Computed values

formula & space group & case & theory & remark & substitution energy [eV] \\
\hline
orthorhombic SnSi$_{5}$ & Cmc2$_{1}$ & silicon-site gallium (Ga$_{\mathrm{Si}}$) (site 2 of 5), 1 in 30 & r2SCAN+SOC & - & 0.08 \\
orthorhombic ordered In$_{0.375}$Ga$_{0.625}$As & Fmm2 & arsenic-site antimony (Sb$_{\mathrm{As}}$) (next to 4 Ga), 1 in 16 & r2SCAN+D3(BJ)-ATM+SOC & doubtful: it includes the strain energy of another functional's geometry & 0.55 \\